Within r²SCAN, ordered Ga₀.₇₅Al₀.₂₅As₀.₂₅Sb₀.₇₅ (No. 156) (-1% uniaxial strain along [11-20]) (remark: without LO-TO splitting) is found to have a highest Γ-point phonon frequency of 332 cm-1.
Within PET-OMat-S (machine-learned potential), CaLaIrNi (Amm2) is found to have an incompressibility of 53 GPa.
Mg₅CdS₂Se₄ (No. 1) was studied in optB88-vdW, where its mh* (harmonic average over directions) equals 0.526 mₑ.
Within r²SCAN, ordered Sc₀.₇₅Al₀.₂₅N (No. 139) is found to have a lowest optical phonon frequency at Γ (imaginary shown as negative) of -92.83 cm-1.
Within r2SCAN+D3(BJ), ordered Fr₂KI₀.₅Br₂.₅ (No. 8) is found to have an E_form of -2.06 eV/atom.
La2C2N4ClF (Pm) was studied in SCAN+rVV10 (remark: doubtful), where its mh* (harmonic average over directions) equals 2.945 mₑ.
Within PBEsol, MgCd2HgS4 (Pm) (remark: doubtful) is found to have a ⟨ε∞⟩ of 6.273 and a directionally averaged long-wavelength refractive index of 2.505.
RbSnH (No. 11) was studied in HSE12, where its calculated E_gap equals 1.12 eV.
Cu3Au-type MnNi₃ (-0.8% biaxial strain in the (001) plane) was studied in TM, where its net spin moment equals 1.28 μB/atom. In the lab, unstrained MnNi3 (Cu3Au(L1_2) type, ordered, Pm-3m) shows a saturation moment per atom of 1.1 μB (extrapolated to 0 K, highest reported value).
Al₂BNP₂ (No. 8) was studied in HSE06, where its calculated E_gap equals 0.95 eV.
Zr2TiCu (P4/mmm) (+3% biaxial strain in the (100) plane, other dimensions held) was studied in AM05, where its density of states within about 0.2 eV of the Fermi energy equals 0.899 states/eV per atom and its mean Fermi speed equals 2.638 10⁵ m/s.
Rh8PdPt (P4/m) was studied in optB88-vdW, where its density of states within about 0.2 eV of the Fermi energy equals 1.551 states/eV per atom.
TiAg2Sb (P4/mmm) was studied in HSE06, where its E_form equals -0.10 eV/atom.
Within rev-vdW-DF2, PtIr₂Cu₃ (No. 187) (+2.25% biaxial strain in the (0001) plane, other dimensions held) is found to have a density of states within about 0.2 eV of the Fermi energy of 1.209 states/eV per atom, an energy relative to the unstrained structure of 23.08 meV atom⁻¹ and a half-trace of the in-plane stress tensor (compression negative) of 11.41 GPa.
Ge₃TeSe₈ (No. 166) (on the lattice of Sn3TeSe8) was studied in r2SCAN+rVV10, where its calculated E_gap equals 0.00 eV.
AgAuAl2O4 (P-6m2) (at 10 GPa) was studied in PBEsol, where its cell volume per atom equals 10.5 A^3/atom.